DFT results

PBEsol gives the [1-210]-oriented step edge, as found on vicinal surfaces inclined toward (10-10), on the (10-11) face of ruthenium (Ru) (P63/mmc) (unreconstructed, terrace ending in a close pair of planes, one layer high, from the vicinal (30-32) surface with terraces 13.4 Å wide, second lowest-energy edge termination in PBEsol, whose least coordinated atom is Ru with 6 neighbours, for the Ru atom with 6 neighbours within 3.15 Å) an outward displacement from the bulk site (normal to the vicinal surface) of -0.14 Å, a mean change in its bond lengths from the bulk of -2.7 % and a centre of its occupied d states (relative to the Fermi level) of -2.33 eV.
r2SCAN predicts that an ordered alloy formed by replacing 1 out of every 8 Si atoms with As in silicon (Si) (Fd-3m) (neutral Si7As cell of symmetry P-43m) has a mean lattice constant a (of the host's cell) of 5.456 Å and a volume change per As atom (from the pure host) of 1.4 Å³.